(010) face of MnP-type NiSi with an isolated Ru adatom in each surface cell (114 Å² surface supercell) was studied in PBEsol + Boltzmann transport (remark: the same calculation in r2SCAN missed its lab check on pure metals), where its diffuseness 1 - p of electron scattering (share of drift momentum lost, 0 if specular) equals 0.718, its added resistivity times thickness per surface of a thick film (averaged over current directions) equals 15.60 μΩ cm nm, its added resistivity times thickness per surface of a thick film (current along [100]) equals 11.52 μΩ cm nm, its added resistivity times thickness per surface of a thick film (current along [001]) equals 19.67 μΩ cm nm, its diffuse-scattering cross-section per defect equals 36.9 Å² and its rise in resistivity times thickness over the clean surface's, scaled to one defect per nm² equals 8.02 μΩ cm nm. planar-constrained hexagonal h-AlN with 4.17% of the cations replaced by Zn and 4.17% by Ti (zero external stress, random alloy modelled by one Al$_{44}$Zn$_2$Ti$_2$N$_{48}$ SQS) was studied in r²SCAN (remark: not checked against measurements), where its energy relative to the wurtzite phase equals 209.9 meV per formula unit. Within r²SCAN-D4//ωB97X-D3(BJ), gaseous MnCpF (name: (cyclopentadienyl)fluoromanganese) (remark: not checked against measurements; a ground state's spin is unsure; the ion may have a lower form) is found to have an adiabatic electron affinity of 0.33 eV and an anion vertical detachment energy of 1.45 eV. Within transition-state theory on optB88-vdW//r²SCAN+rVV10, bis(cyclopentadienyl)dimethylhafnium adsorbed on a full inhibitor layer of butanal (bound by butanal → C4H8O*; 0.9 per nm²) on a-Si$_3$N$_4$ surface bearing 4.3 NH$_2$ groups and 4.3 NH groups per nm² (1.16 nm² of surface per supercell) (remark: not checked against measurements; one patch of a glass that a learned potential made; the slab has a lower form; with estimated vibrations) is found to have a Arrhenius activation energy of molecular desorption (250 °C) of 0.98 eV, a log10 of the rate constant of molecular desorption in s⁻¹ (150 °C) of 6.1, a log10 of the rate constant of molecular desorption in s⁻¹ (250 °C) of 8.3 and a log10 of the rate constant of molecular desorption in s⁻¹ (350 °C) of 9.8. N2 adsorbed on Mo(110) precovered with 23.2 B per nm² (1.12 nm² cell) was studied in optB88-vdW//rev-vdW-DF2 (remark: the same calculation in rev-vdW-DF2 missed its lab check on clean surfaces), where its adsorption energy (negative if bound) equals -0.58 eV and its change in adsorption energy from the clean surface (positive if weaker) equals 0.92 eV. Within r²SCAN, a Zn atom (bonded to 4 O and 1 H; to 5 O without the defect; 1.92 Å from the defect) at an O vacancy holding two H (charge +2; as one H on metal and a hydroxyl; the missing O was bonded to 2 In, 1 Ga and 1 Zn; nearest metals Zn at 2.0 Å, Ga at 2.1 Å, In at 2.6 Å, In at 2.7 Å and Ga at 3.3 Å) in amorphous InGaZnO4 of low density (4.75 g/cm³) (remark: such values missed their lab check; a learned potential made the glass) is found to have a quadrupole coupling C_Q of ⁶⁷Zn of -11.4 MHz and a field-gradient asymmetry η of 0.76. Si-Cl bond scission by HF in the halogen-etched Si model cluster Si(SiH$_3$)$_3$-Cl in water (3 added explicit waters, c(etchant) = 1 mol/L, along the associative path) was studied in ωB97M-V/SMD//B3LYP-D4 (remark: this method missed its lab check), where its electronic energy of the reactant complex relative to the separated reactants equals -27.5 kJ/mol, its electronic energy of the first transition state relative to the separated reactants (Si-F forms) equals -20.5 kJ/mol, its electronic energy of the intermediate relative to the separated reactants (adduct) equals -46.4 kJ/mol and its electronic energy of the product complex relative to the separated reactants equals -64.4 kJ/mol. Within r²SCAN-D4/SMD//B3LYP-D4, the aqueous cleavage of the Si-O bond of Si(CH2NH2)(OH)2-OSiH3 (a cluster model of a low-k film or a silane's monolayer) by HF with H3O⁺ (with 3 extra water molecules treated explicitly, 1 mol L⁻¹ preassembled etchant, via an associative pathway) (remark: this method missed its lab check) is found to have a Gibbs energy barrier at 25 °C (largest rise from the reactants or any minimum reached first) of 25.3 kJ/mol and a log10 of the Eyring rate per bond in s⁻¹ (25 °C, 1 mol/L of preassociated etchant) of 8.4. electron-impact dissociative attachment of NbCl$_4$(NCO) gas forming NbCl$_3$(NCO) and Cl⁻ was studied in r²SCAN-D4//ωB97X-D3(BJ) (remark: not checked against measurements), where its thermochemical threshold energy at 0 K equals -0.33 eV. a freestanding HfO$_2$ membrane with ($\bar{1}$11) faces and 2 cation layers, derived from the monoclinic P21/c polymorph (after adsorption of 4 H$_2$O per 44 Å² on each of the two surfaces) was studied in r²SCAN+rVV10 (remark: not checked against measurements), where its mean bond length of O bound to 3 cations (at the surface) equals 2.11 Å, its mean Bader charge of O bound to 3 cations (at the surface) equals -1.31 e, its mean bond length of O bound to 4 cations (at the surface) equals 2.17 Å, its mean Bader charge of O bound to 4 cations (at the surface) equals -1.35 e, its mean bond length of OH bound to 1 cation (at the surface) equals 2.15 Å and its mean Bader charge of OH bound to 1 cation (at the surface) equals -0.69 e. The reaction BH3(g) → BH2* + H* (dissociative adsorption; BH2 goes to the C atom and H to the Si atom) at an atom of a step's edge and the lower terrace's nearest (bare Si and bare C) on H-covered 4H-SiC(000$\bar{1}$) with bilayer steps, apart from the reacting sites (slab model with a 2.62 nm² lateral cell) was studied in RPBE//r²SCAN+rVV10 (remark: not checked against measurements), where its reaction energy (from the separated reactants to the product) equals -3.06 eV. The $\mathrm{Al_{i}}$ defect in HZO (HfZrO$_4$) (Cmmm, no. 65) (best-case growth conditions for incorporation, μ_Al = -0.49 eV with the elemental standard state as zero) was studied in r²SCAN with HSE06 band edges + a polaron self-interaction correction (remark: a lower state may be missing; the host itself is unstable; the chemical potentials are unsure; not checked against measurements), where its formation energy with Fermi level at valence band top (charge +2) equals -5.75 eV.